Task: estimate the ωB97M-V//ωB97X-D3(BJ) result for gaseous TeHBr (name: bromohydridotellurium).
Answer: contribution of tellurium 5p atomic orbitals to the molecular orbital holding the excess electron in the relaxed anion 63 %, contribution of bromine 4p atomic orbitals to the molecular orbital holding the excess electron in the relaxed anion 33 % and RMS orbital radius of the additional electron in the relaxed negative ion 2.3 Å

Task: estimate the ωB97M-V//ωB97X-D3(BJ) result for gaseous Te(NCO)2 (name: bis(isocyanato)tellurium).
Answer: contribution of tellurium 5p atomic orbitals to the molecular orbital holding the excess electron in the relaxed anion 82 %, contribution of nitrogen 2p atomic orbitals to the molecular orbital holding the excess electron in the relaxed anion 7 %, contribution of oxygen 2p atomic orbitals to the molecular orbital holding the excess electron in the relaxed anion 6 % and RMS orbital radius of the additional electron in the relaxed negative ion 2.1 Å

Q: What does ωB97M-V//ωB97X-D3(BJ) give for gaseous TeF (name: tellurium monofluoride)?
A: The contribution of tellurium 5p atomic orbitals to the molecular orbital holding the excess electron in the relaxed anion is 94 %, the contribution of fluorine 2p atomic orbitals to the molecular orbital holding the excess electron in the relaxed anion is 5 % and the RMS orbital radius of the additional electron in the relaxed negative ion is 1.7 Å.

Q: What does ωB97M-V//ωB97X-D3(BJ) give for gaseous Te(tBu) (name: (tert-butyl)tellurium)?
A: The contribution of tellurium 5p atomic orbitals to the molecular orbital holding the excess electron in the relaxed anion is 96 % and the RMS orbital radius of the additional electron in the relaxed negative ion is 1.8 Å.

Task: estimate the ωB97M-V//ωB97X-D3(BJ) result for gaseous Te(SiMe3)Cl (name: chloro(trimethylsilyl)tellurium).
Answer: contribution of tellurium 5p atomic orbitals to the molecular orbital holding the excess electron in the relaxed anion 67 %, contribution of chlorine 3p atomic orbitals to the molecular orbital holding the excess electron in the relaxed anion 26 % and RMS orbital radius of the additional electron in the relaxed negative ion 2.2 Å

Task: estimate the ωB97M-V//ωB97X-D3(BJ) result for gaseous TeOBr (name: bromooxotellurium) (remark: a ground state's spin is unsure).
Answer: contribution of tellurium 5p atomic orbitals to the molecular orbital holding the excess electron in the relaxed anion 56 %, contribution of oxygen 2p atomic orbitals to the molecular orbital holding the excess electron in the relaxed anion 38 % and RMS orbital radius of the additional electron in the relaxed negative ion 1.8 Å

Task: estimate the ωB97M-V//ωB97X-D3(BJ) result for gaseous Te(NHMe)2 (name: bis(methylamido)tellurium).
Answer: contribution of tellurium 5p atomic orbitals to the molecular orbital holding the excess electron in the relaxed anion 50 %, contribution of nitrogen 2p atomic orbitals to the molecular orbital holding the excess electron in the relaxed anion 37 % and RMS orbital radius of the additional electron in the relaxed negative ion 2.1 Å

Q: What does ωB97M-V//ωB97X-D3(BJ) give for gaseous TeCl(SH) (name: chloro(sulfanyl)tellurium)?
A: The contribution of tellurium 5p atomic orbitals to the molecular orbital holding the excess electron in the relaxed anion is 87 %, the contribution of chlorine 3p atomic orbitals to the molecular orbital holding the excess electron in the relaxed anion is 10 % and the RMS orbital radius of the additional electron in the relaxed negative ion is 1.8 Å.